1. Ag1 B1 C4 N4 in P$\bar{4}$3m, no. 215: MS1 calculated widest gap near the Fermi level 4.627 eV, calculated gap between filled and empty levels 4.627 eV